DFT results

When a neutral zinc vacancy defect (site 1 of 5) in Zn5MgS2Se4 (space group Cm) (24-atom supercell) is calculated with OFR2 (remark: doubtful: the moment doesn't fit the electron count, so bands are partly filled on this k-mesh), the total spin magnetic moment of the cell is 1.219 Bohr magnetons and the max. atomic spin moment m_s is 0.184 Bohr magnetons.
We ran r²SCAN on Zr substituting for Ti in NiCr2TiO6 (space group R3) (1 in 4) and found that its total spin magnetic moment of the cell is 16 Bohr magnetons and its max. atomic spin moment m_s is 2.585 Bohr magnetons.
We ran r²SCAN on Er substituting for W in hexagonal WSi2 (space group P6222) (1 in 9) (remark: doubtful) and found that its total spin magnetic moment of the cell is 2.9 Bohr magnetons and its max. atomic spin moment m_s is 2.997 Bohr magnetons.
When gallium at the zinc position (site 2 of 3) in ordered Mg0.5Zn0.5Se (space group P1) (substituted fraction x = 1/6) is calculated with LDA (remark: doubtful), the total spin magnetic moment of the cell is 0.292 Bohr magnetons and the max. atomic spin moment m_s is 0.071 Bohr magnetons.